Simulation summary

Ti3NiZn2 (P4mm) was studied in r2SCAN, from the Fermi surface, where its mean plasma frequency equals 2.27 eV.